DFT results

1. Ba2RuInO6 [Fm-3m, #225]: PBEsol (remark: not the ground state) largest spin moment on one atom 1.617 μB
2. (100)-oriented Mg2HgZnS4 surface [I-42m, #121], 11.3 Å thick film: HSE06 surface energy 0.9 J/m2
3. (100)-oriented Rb2MgCl2Br2 surface [I4/mmm, #139], 12.5 Å thick film: vdW-DF-cx electron affinity 1.5 eV
4. BaTaRhO6 [P312, #149], Cl substituting for O (Cl_O), 16.7% Cl doping: r2SCAN lattice constant a 5.445 Å, lattice constant c 5.944 Å, mean distance from the doped site to its 2 nearest neighbours 2.551 Å, change in volume per atom 7.976 %